Cs6KBi3F20 (Fmm2), (100) slab | r2SCAN+rVV10 | specific surface energy 0.03 J/m^2